Simulation summary

## amorphous form of InGaZnO4, O atom (neighbours Zn at 1.94 Å (which has 4 O), In at 2.07 Å (6 O), In at 2.18 Å (6 O), In at 2.34 Å (6 O); 3.59 Å from the defect) at an O vacancy (charge +2; the missing O was bonded to 2 Ga and 1 Zn; nearest metals Zn at 1.9 Å, Ga at 2.1 Å, Ga at 2.7 Å, In at 3.6 Å and Ga at 3.8 Å)
LAK on r2SCAN geometries results
remark: such values missed their lab check; a learned potential made the glass; includes a lasting rearrangement of the glass
¹⁷O QCC (C_Q): -2.22 MHz
electric-field-gradient (EFG) asymmetry η: 0.27

## amorphous In-Ga-Zn oxide (In:Ga:Zn = 2:1:1), O atom (bonded to 2 In and 2 Zn; 2.71 Å from the defect) at interstitial H (charge -1; as H on metal; nearest metals In at 1.8 Å, In at 2.3 Å, Zn at 2.4 Å, Zn at 3.0 Å and Zn at 3.1 Å)
r²SCAN results
remark: such values missed their lab check; a learned potential made the glass; usually not the lowest form at this charge
¹⁷O QCC (C_Q): 2.18 MHz
electric-field-gradient (EFG) asymmetry η: 0.45